DFT results

Formula & Symmetry & Case & Functional & Result \\
\hline
La4ZnGa3 & I4/mmm & (001) surface, ending in ZnGa over 2 La and, on the other side, ending in 2 La over 2 Ga & r2SCAN & mean specific surface energy 1.18 J m⁻²; average tensile surface stress (τ$_{11}$ + τ$_{22}$)/2 0.7 N/m \\
KCdCl3 & Pnma & (001) surface, ending in Cl over Cd, from the bulk band edges & r2SCAN+rVV10 & ionization potential (IP) 8.2 eV \\
CuRhSiS$_{4}$(101) surface & No. 74 & Si-terminated, with Cu beneath & r2SCAN & workfunction 5.2 eV \\
ordered CuIn$_{0.5}$Al$_{0.5}$Se$_{2}$ & No. 121 & Cu-on-In antisite ($\mathrm{Cu_{In}}$), growth conditions most conducive to defect formation & r2SCAN with HSE06 band edges & defect formation energy of the 0 charge state for E$_{F}$ at the valence band edge 0.73 eV; defect formation energy of the -2 charge state for E$_{F}$ at the valence band edge 2.12 eV \\